DFT-r2SCAN gives an O atom (bonded to 2 In, 1 Ga and 1 Zn; to 1 In, 1 Ga and 1 Zn without the defect; 3.50 Å from the defect) at interstitial H (charge -1; as a hydroxyl; nearest metals Zn at 2.5 Å, Zn at 2.6 Å, Ga at 2.7 Å, Zn at 2.8 Å and Ga at 3.2 Å) in a-InGaZnO4 (cooling rate 3 K/ps) (remark: not checked against measurements; a learned potential made the glass; metals trap two of the electrons, and in HSE06 such forms are almost never as stable as charge +1; includes a lasting rearrangement of the glass; without the cell's charged background, about 0.2 eV higher per unit of positive charge; with the core hole its sign may differ) an initial-state ΔBE(O 1s) vs. the O mean in the defect-free film of -0.20 eV and an initial-state O 1s core-level shift (CLS) from the same atom's binding energy in the pristine structure of -0.25 eV.